Computed values

At the RPBE//r2SCAN+rVV10 level, the reaction Hf* + 4 Cl* + 4 CH3OH(g) → Hf vacancy + Hf(OCH3)4(g) + 4 HCl(g) at a top Hf atom (originally bonded to 4 O and 3 Cl) on chlorinated monoclinic HfO₂(1̄11) surface at a Cl coverage of 9.2 nm⁻² (1.31 nm² cell) (remark: r2SCAN+rVV10 missed its lab check on which materials etch; includes the strain of a crowded layer; may include a rearrangement of the surface) shows an overall reaction energy, normalized per atom removed of -1.23 eV.
At the RPBE level, a single Ir adatom at an A-type step on Ir(111) with Mg in every other edge site (remark: the same calculation in r2SCAN+rVV10 missed its lab check on metal adatoms; the adatom is metastable, as it's lower once it enters or rearranges the surface; the added element's arrangement is assumed) shows an adsorption energy at the base of the step, with respect to an isolated atom (negative means binding) of -6.070 eV.
According to r²SCAN, an O atom (bonded to 1 In, 1 Ga and 1 Zn; to 1 In, 1 Ga and 2 Zn without the defect; 2.71 Å from the defect) at an O vacancy (charge +2; the missing O was bonded to 3 In and 1 Ga; nearest metals In at 2.0 Å, In at 2.2 Å, Ga at 2.8 Å, In at 2.8 Å and In at 3.5 Å) in a-InGaZnO₄ model prepared by cooling at 270 K/ps (remark: not checked against measurements; a learned potential made the glass; the structure isn't a minimum in HSE06; includes a lasting rearrangement of the glass; without the cell's charged background, about 0.2 eV higher per unit of positive charge; with the core hole its sign may differ) has an O 1s binding energy shift in the initial-state approximation, relative to the O mean in the pristine film of -0.20 eV and a ΔE_B(O 1s, initial state) with respect to the same site in the defect-free cell of -0.44 eV.
According to transition-state theory on HSE06-D3(BJ)//r2SCAN+rVV10 with a ωB97M-V cluster correction, the etch step (*O)3Si(CH3) + HCl(g) → (*O)3SiCl + CH4(g) (HCl replacing CH3) on α-cristobalite SiO2(101) with 4.9 Si-CH3 per nm² (1.63 nm² cell) (remark: r2SCAN+rVV10 missed its lab check on barriers) has a log₁₀ of the barrier-crossing rate (s⁻¹ per free site) from the gas phase at 25 °C and 1 Torr of -28.9, a log₁₀ of the barrier-crossing rate (s⁻¹ per free site) from the gas phase at 250 °C and 1 Torr of -15.3, a log₁₀ of the barrier-crossing rate (s⁻¹ per free site) from the gas phase at 600 °C and 1 Torr of -8.0, a log₁₀ of the surface reaction rate constant k (s⁻¹) from the adsorbed state at 25 °C of -23.8, a log₁₀ of the surface reaction rate constant k (s⁻¹) from the adsorbed state at 250 °C of -8.4 and a log₁₀ of the surface reaction rate constant k (s⁻¹) from the adsorbed state at 600 °C of -0.2.